At the DFT (r2SCAN) level, Ca3La2Au2 (space group C2/m) shows a magnetic moment per atom of 0.00 μ_B/atom. According to DFT (r2SCAN), RuN2 (space group Pnnm) has a magnetic moment per atom of 0.00 μ_B/atom. According to DFT (r2SCAN), GdYS3 (space group Pnma) has a magnetic moment per atom of 0.00 μ_B/atom. At the DFT (r2SCAN) level, LaAl2AmO6 (space group Imm2) shows a magnetic moment per atom of 0.60 μ_B/atom. According to DFT (r2SCAN), Cu2AmO2(PO4)2 (space group C2/m) has a magnetic moment per atom of 0.00 μ_B/atom. According to DFT (r2SCAN), Ti4VIr3 (space group I4/mmm) has a magnetic moment per atom of 0.00 μ_B/atom. At the DFT (r2SCAN) level, Ti8Ta (space group I4/mmm) shows a magnetic moment per atom of 0.00 μ_B/atom. At the r2SCAN+rVV10 level, CsAgAmTe3 (space group Cmcm) shows a magnetic moment per atom of 0.00 μ_B/atom. At the DFT (r2SCAN) level, Sr6Ga2N (space group Fm-3m) shows a magnetic moment per atom of 0.28 μ_B/atom. According to DFT (r2SCAN), Ag2Rh3O8 (space group C2/m) has a magnetic moment per atom of 0.07 μ_B/atom. At the DFT (r2SCAN) level, Mn5FeCo4 (space group P4/mmm) shows a magnetic moment per atom of 1.82 μ_B/atom. At the r2SCAN+U level, RbMnF4·H2O (space group C2/c) shows a magnetic moment per atom of 0.00 μ_B/atom. At the r2SCAN+rVV10 level, K2La2PaSe6 (space group C2/m) shows a magnetic moment per atom of 0.09 μ_B/atom. According to DFT (r2SCAN), CaAc2IrO6 (space group P21/c) has a magnetic moment per atom of 0.10 μ_B/atom. According to DFT (r2SCAN), BaRuO4Cl (space group P-1) has a magnetic moment per atom of 0.14 μ_B/atom. At the r2SCAN+U level, Sr2VO(PO4)2 (space group Cc) shows a magnetic moment per atom of 0.07 μ_B/atom. At the DFT (r2SCAN) level, SrCrRhP2 (space group I-4m2) shows a magnetic moment per atom of 0.00 μ_B/atom. At the r2SCAN+U level, Mn5Nb(PO4)6 (space group P1) shows a magnetic moment per atom of 0.17 μ_B/atom. According to r2SCAN+rVV10, CsGdTe2 (space group P63/mmc) has a magnetic moment per atom of 0.00 μ_B/atom. At the r2SCAN+U level, Ba5Cr3O12F (space group P63) shows a magnetic moment per atom of 0.14 μ_B/atom. According to DFT (r2SCAN), TaNb4V (space group P4/mmm) has a magnetic moment per atom of 0.00 μ_B/atom. At the DFT (r2SCAN) level, Eu(HF2)2 (space group Fddd) shows a magnetic moment per atom of 1.00 μ_B/atom. At the r2SCAN+U level, Li4Cr3Sn5O16 (space group Cm) shows a magnetic moment per atom of 0.00 μ_B/atom. At the DFT (r2SCAN) level, CrUOSe2 (space group C2/m) shows a magnetic moment per atom of 1.20 μ_B/atom.